{"compound": "B2 Mg1 O6 Pt1", "space_group": "#148", "method": "DFT-r2SCAN", "rms displacement at 298 K (Mg, c) [Å]": 0.071, "rms displacement at 298 K (Mg, perpendicular to c) [Å]": 0.069, "rms displacement at 298 K (Pt, c) [Å]": 0.054, "rms displacement at 298 K (Pt, perpendicular to c) [Å]": 0.045, "rms displacement at 298 K (B, c) [Å]": 0.072, "rms displacement at 298 K (B, perpendicular to c) [Å]": 0.060}
{"compound": "Al1 In2 P3", "space_group": "#119", "system": "at a temperature of 600 K", "method": "DFT-r2SCAN", "frequency below which heat is carried (50%) [cm-1]": 45, "frequency below which heat is carried (90%) [cm-1]": 136}